Calculated properties

| Crystal | Space group | Case | Method | Result |
|---|---|---|---|---|
| NaCl-type scandium arsenide | - | - | GGA-PBE | average DOS within approximately ±0.2 eV of the Fermi level 0.135 states/eV per atom |
| SiC (silicon carbide) | Cmmm | [010]–[100] shear strain: +2.25% | GFN1-xTB (tight binding) | ΔE vs. the undeformed cell 0.321 meV/atom; shearing stress 0.303 GPa |